low-density a-InGaZnO4 (ρ = 5.24 g/cm³), Ga atom (bonded to 4 O; 2.59 Å from the defect) at an O vacancy (charge +2; the missing O was bonded to 2 Ga and 1 Zn; nearest metals Ga at 2.2 Å, Zn at 2.3 Å, Ga at 2.6 Å, Zn at 3.0 Å and Ga at 3.3 Å)
functional: LAK on r2SCAN geometries
remark: such values missed their lab check; a learned potential made the glass; the structure isn't a minimum in HSE06; includes a lasting rearrangement of the glass
C_Q(⁷¹Ga): 34.8 MHz